crystal	symmetry	method	result
CrMn2As4	C2/m	DFT (r2SCAN)	Cr atomic magnetic moment μ(Cr) 2.70 Bohr magnetons; Mn atomic magnetic moment μ(Mn) 3.30 Bohr magnetons
PuAg2Cs3Cl8	No. 12	r²SCAN+rVV10	magnetic moment 0.36 μB/atom
AlPdTh	No. 189	DFT (r2SCAN)	N(EF) 0.45 per eV per atom
RbKGeTeSe2	C2/m	r²SCAN+rVV10	ΔEf -0.89 eV per atom